With LDA, we obtain for tetragonal CuAg₂CaF₈ in I-4, tetragonal a magnetization M of 0.00 μB/atom.